DFT results

## N grain-boundary diffusion in the (10-11)[1-210] symmetric tilt GB of HCP Ru
r2SCAN results
remark: this method missed its lab check
migration activation energy Em of the N interstitial along [1-210]: 0.89 eV
migration activation energy Em of the N interstitial along [10-1-2]: 1.68 eV

## amorphous SiO2 with 4.1×10¹⁴ OH/cm², reaction OH* + CF3C2H4SH → C3H4F3S* + H2O, supercell area of 1.45 nm²
r²SCAN+rVV10 results
remark: this method missed its lab check on barriers; an unconfirmed saddle; one patch of a glass that a learned potential made; the slab has a lower form
activation energy from the adsorbed state: 1.49 eV
ETS relative to the separated reactants: 0.67 eV

## removal of one neutral SiH3 fragment from the free AsH2(SiH3)⁻ ion to leave AsH2⁻
ωB97M-V//ωB97X-D3(BJ) results
remark: not checked against measurements; the ion is at best metastable
E_diss at 0 K: 1.13 eV

## amorphous 1:3:6 indium-gallium-zinc oxide, Ga atom (bonded to 4 O; 3.08 Å from the defect) at an O vacancy (charge +2; the missing O was bonded to 1 Ga and 3 Zn; nearest metals Zn at 2.0 Å, Zn at 2.5 Å, Zn at 2.7 Å, Ga at 2.8 Å and Ga at 3.1 Å)
r2SCAN results
remark: such values missed their lab check; a learned potential made the glass; includes a lasting rearrangement of the glass
nuclear quadrupole coupling constant C_Q of ⁷¹Ga: 25.2 MHz
asymmetry ηQ of the quadrupole coupling tensor: 0.27

## second transition state in the aqueous cleavage of the Si-O bond of SiH2(OSiH3)-OSiH3 (a cluster model of hydrogen silsesquioxane) by HF2⁻, 3 further explicit waters, etchant at 1 mol/L, associative path; at this point: Si-O breaks and H transfer
B3LYP-D4/C-PCM results
Si–O distance to the leaving group: 1.959 Å
unsigned wavenumber of the imaginary mode: 101 cm-1

## rutile GeO2 (P42/mnm), Si on Ge's site next to a vacancy of O, charge +2, atom: O with 1 Si at 1.65 Å and 2 Ge at 1.89 Å, 1.7 Å from the defect
HSE06 ΔSCF on r²SCAN geometries results
remark: such values missed their lab check
O 1s binding energy shift with respect to the pristine bulk: 1.40 eV

## gaseous PF2Br⁻, doublet, anion of: bromodifluorophosphine
ωB97X-D3(BJ) results
highest fluorine atomic spin population (Hirshfeld): 0.08
Hirshfeld spin population on the Br atom: 0.03

## amorphous InGaZnO4 of low density (4.75 g/cm³), O atom (bonded to 2 In and 1 Ga; 3.35 Å from the defect) at interstitial H (charge +1; as a hydroxyl; nearest metals In at 2.6 Å, In at 2.6 Å, In at 3.0 Å, Ga at 3.0 Å and Zn at 3.3 Å)
HSE06 on r²SCAN geometries results
remark: such values missed their lab check; a learned potential made the glass
C_Q(¹⁷O): 4.69 MHz

## initially clean wurtzite ZnO(10-10) surface after adsorption of 8.9 HCl molecules per nm², removal of one surface atom as ZnCl2(g), cell area 1.34 nm²
HSE06//r²SCAN+rVV10 results
remark: not checked against measurements; a rebuilt layer, which a real surface needn't reach; an upper bound
ΔE_removal at the most favorable site found, with any ligands drawn from the surface: 1.46 eV

## AlCl3 adsorbed on hydroxylated monoclinic HfO2(-111), with 2.3 terminal OH, 2.3 bridging OH and 2.3 H2O per nm², non-dissociative adsorption, θ = 0.76 nm⁻²
r²SCAN+rVV10 in VASP results
remark: not checked against measurements; counts from the monomer, though the vapour can be largely dimers; a bond of the surface opens
energy of adsorption, negative when adsorption is favorable: -3.03 eV

## Rh (Fm-3m, cubic), cleavage along a (111) plane doped with As at Rh sites, 4.0 As atoms/nm² (1 per 4 primitive surface cells), charge-neutral supercell, cleaved between atomic layers 2.19 Å apart
PBEsol on rescaled r²SCAN geometries results
remark: the same calculation in r2SCAN missed its lab check
segregation energy per As atom from the bulk to the relaxed fracture surface (negative for an embrittler): -1.33 eV
relative change in relaxed work of separation with respect to the pure crystal: -17.5 %

## Si, Co interstitial defect
HSE06 results
remark: a lower state may be missing; less sure for a partly filled d or f shell; this method missed its lab check
(+1/0) charge transition level above the VBM: 1.11 eV
(+1/0) charge transition level below the CBM: 0.03 eV
lab value: Si (Fd-3m): defect level above the valence band 0.31 eV (for Co, donor, assigned to interstitial Co, site assignment unconfirmed)

## HfZrO4 (Pc, monoclinic), complex of a H interstitial defect and a missing Zr atom, polar o-phase, (001) planes stacked Hf/Zr/Hf/Zr, q = -1
r2SCAN results
Bader partial charge q on one oxygen atom lying 1.6 Å from the defect center: -1.35 e
Bader partial charge q on one oxygen atom lying 1.9 Å from the defect center: -0.64 e
Bader partial charge q on one oxygen atom lying 2.0 Å from the defect center: -1.28 e
Bader partial charge q on one oxygen atom lying 2.3 Å from the defect center: -1.28 e
Bader partial charge q on one oxygen atom lying 2.4 Å from the defect center: -0.77 e
Bader partial charge q on one oxygen atom lying 2.8 Å from the defect center: -1.32 e

## clean (110) facet of Mo, reaction [O]* + MoO2Cl2 → Cl* + [O]MoO2Cl* at a full inhibitor layer of CF3COOH (bound by CF3COOH → C2OF3* + O* + ½ H2; 3.9 per nm²), cell footprint 1.54 nm², gas pressure set to 10 Pa
transition-state theory on optB88-vdW//r²SCAN+rVV10 results
remark: not checked against measurements; the product can fall back, so it assumes a further step that takes 1 s; with estimated vibrations
log10 of the site-normalized net reaction rate in s⁻¹ at 250 °C, with competing channels neglected: -10.8
log10 of the site-normalized net reaction rate in s⁻¹ at 400 °C, with competing channels neglected: -11.1
log10 of the site-normalized net reaction rate in s⁻¹ at 550 °C, with competing channels neglected: -11.6

## amorphous 3:2:1 indium-gallium-zinc oxide, In atom (bonded to 6 O at 2.13 to 2.25 Å), non-defective cell, melt-quench realization 1
LAK on r²SCAN geometries results
remark: such values missed their lab check, which had only other elements; a learned potential made the glass
nuclear quadrupole interaction constant C_Q(¹¹⁵In): 89 MHz

## 3C-SiC (F-43m, cubic), Te atom occupying a C lattice site, charge state +2, free-carrier scattering neglected, defect concentration 1 × 10²⁰ cm⁻³
r²SCAN + T-matrix and Boltzmann transport results
remark: this method missed its lab check on dopants that give free carriers; the defect's scattering is probably a little low
mean phonon scattering rate at 2 THz due solely to defect-induced IFC changes: 0.073 ns⁻¹
mean phonon scattering rate at 3 THz due solely to defect-induced IFC changes: 0.43 ns⁻¹
mean phonon scattering rate at 4 THz due solely to defect-induced IFC changes: 1.7 ns⁻¹
mean phonon scattering rate at 6 THz due solely to defect-induced IFC changes: 15 ns⁻¹
mean phonon scattering rate at 8 THz due solely to defect-induced IFC changes: 160 ns⁻¹
mean phonon scattering rate at 12 THz due solely to defect-induced IFC changes: 90 ns⁻¹